Calculated properties

formula  space group  system  method  calculated minimum direct band gap [eV]
Cl1 La1 Se1  Pmmn  -  r2SCAN+D3(BJ)  2.807
GaAl3N3P  Amm2  at 1.5 GPa  DFT-HSE06  0.396
Cd3 Se5 Te1 Zn3  P3m1  -  r2SCAN+SOC  0.681
As1 Bi1 Ca1 O6  P312  (11-20) biaxial strain, ε = -0.5%  RS-DDH  4.182
Ag1 Al2 As1 Se2  I-4m2  -  PBE0  2.563
Cu2CdGeS2Te2  Fmm2  -  GW (G₀W₀@HSE06)  0.774
B1 In1 N1 P1  R3m  -  HSEsol  0.897
Ba1 O3 Zn2  Immm  -  r2SCAN+D3(BJ)  2.573